{"formula": "RhPt2Zn", "sg": "P4/mmm", "xc": "r²SCAN", "absorption of a small sphere in water (400 to 700 nm) [μm²/μm³]": 16, "absorption of a small sphere in water (700 to 1350 nm) [μm²/μm³]": 2.6}
{"formula": "Hf2SnB", "sg": "P63/mmc", "xc": "r²SCAN", "absorption of a small sphere in water (400 to 700 nm) [μm²/μm³]": 13, "absorption of a small sphere in water (700 to 1350 nm) [μm²/μm³]": 6.0}